Simulation summary

HSE06 ΔSCF on r²SCAN geometries gives an O atom (neighbours Zn at 1.93 Å (which has 4 O), Ga at 1.96 Å (4 O), Zn at 2.01 Å (5 O), In at 2.21 Å (6 O); 2.51 Å from the defect) at interstitial H (charge -1; as H on metal; nearest metals Ga at 1.7 Å, Zn at 1.7 Å, Zn at 2.8 Å, Ga at 3.1 Å and Zn at 3.2 Å) in am-InGaZnO₄ (remark: not checked against measurements; a learned potential made the glass; usually not the lowest form at this charge; without the cell's charged background, about 0.2 eV higher per unit of positive charge) an O 1s XPS binding energy shift vs. the mean over O atoms in the defect-free film of -0.55 eV.